Calculated properties

## amorphous InGaO_x (In/Ga = 1/2), Ga atom (bonded to 6 O; 3.73 Å from the defect) at an O vacancy holding one H (charge +1; as H on metal; the missing O was bonded to 2 In and 1 Ga; nearest metals Ga at 1.9 Å, In at 2.7 Å, Ga at 3.0 Å, Ga at 3.2 Å and In at 3.2 Å)
HSE06 on r2SCAN geometries results
remark: such values missed their lab check; a learned potential made the glass
quadrupole coupling C_Q of ⁷¹Ga: 15.6 MHz